## WSe2(0001)/rhombohedral GeTe(11-20)
r2SCAN+rVV10 results
ideal work of separation (W_sep): 0.29 J/m2
shortest interfacial contact distance: 3.58 Å
potential step due to the interface dipole: -0.03 eV